Computed values

HfGe (space group Fm-3m) | GGA-PBEsol | elastic stiffness constant C44 24.87 GPa | VRH Poisson's ratio 0.318 | longitudinal sound velocity v_l (polycrystalline) 4.267 km s⁻¹ | S-wave velocity of the polycrystalline material 2.203 km s⁻¹ | elastic-constant Debye temperature T_D 273.8 K
ZrNbMo (space group I4mm) | MACE-MPA-0 (machine-learned potential) | elastic stiffness constant C44 14.07 GPa | VRH Poisson's ratio 0.409 | longitudinal sound velocity v_l (polycrystalline) 4.796 km s⁻¹ | S-wave velocity of the polycrystalline material 1.882 km s⁻¹ | elastic-constant Debye temperature T_D 238.6 K
Cd5Se4Te (space group R3m) | GGA-PBEsol | elastic stiffness constant C44 12.84 GPa | VRH Poisson's ratio 0.364 | longitudinal sound velocity v_l (polycrystalline) 3.475 km s⁻¹ | S-wave velocity of the polycrystalline material 1.607 km s⁻¹ | elastic-constant Debye temperature T_D 174.8 K
SrOs2O6 (space group P-31m) | DFT-LDA | elastic stiffness constant C44 45.45 GPa | VRH Poisson's ratio 0.348 | longitudinal sound velocity v_l (polycrystalline) 4.469 km s⁻¹ | S-wave velocity of the polycrystalline material 2.157 km s⁻¹ | elastic-constant Debye temperature T_D 304.6 K
GaIn6P2As5 (space group R3m) | PET-OMat-S (machine-learned potential) | elastic stiffness constant C44 24.85 GPa | VRH Poisson's ratio 0.274 | H_V (empirical estimate) 4.211 GPa | longitudinal sound velocity v_l (polycrystalline) 4.197 km s⁻¹ | S-wave velocity of the polycrystalline material 2.342 km s⁻¹ | elastic-constant Debye temperature T_D 256.0 K
Ag3TaTe4 (space group P-43m) | GGA-PBEsol | elastic stiffness constant C44 8.82 GPa | VRH Poisson's ratio 0.286 | longitudinal sound velocity v_l (polycrystalline) 2.353 km s⁻¹ | S-wave velocity of the polycrystalline material 1.288 km s⁻¹ | elastic-constant Debye temperature T_D 135.5 K
TaCo4Al5 (space group P4/mmm) | SevenNet-0 (machine-learned potential) | elastic stiffness constant C44 86.43 GPa | VRH Poisson's ratio 0.375 | longitudinal sound velocity v_l (polycrystalline) 6.217 km s⁻¹ | S-wave velocity of the polycrystalline material 2.778 km s⁻¹ | elastic-constant Debye temperature T_D 399.7 K
Ga4NP2Sb (space group P-4m2) | SevenNet-l3i5 (machine-learned potential) | elastic stiffness constant C44 33.57 GPa | VRH Poisson's ratio 0.336 | H_V (empirical estimate) 4.129 GPa | longitudinal sound velocity v_l (polycrystalline) 4.741 km s⁻¹ | S-wave velocity of the polycrystalline material 2.355 km s⁻¹ | elastic-constant Debye temperature T_D 289.6 K